First-principles data

VAlO4 (#216), Cd_Al, 1 in 8
functional: BEEF-vdW
net spin moment of the cell: 1.001 μB
largest spin moment on one atom: 0.080 μB

AlGa5In2P8 (#156), neutral V_P (site 3 of 8), 48-atom cell
functional: PBEsol
remark: doubtful: the moment doesn't fit the electron count, so bands are partly filled on this k-mesh
net spin moment of the cell: 0.875 μB
largest spin moment on one atom: 0.099 μB

Al13Mn4Si4 (#119), Cu_Mn, 1 in 8
functional: r²SCAN+rVV10
remark: doubtful: the cells may be in different spin or electronic states, so their differences needn't come from the stated change
net spin moment of the cell: 8.386 μB
largest spin moment on one atom: 1.601 μB

Cd2Mg2S3Te (#156), Sb_Te, 1 in 4
functional: r²SCAN+rVV10
remark: doubtful: the moment doesn't fit the electron count, so bands are partly filled on this k-mesh
net spin moment of the cell: 0.556 μB
largest spin moment on one atom: 0.166 μB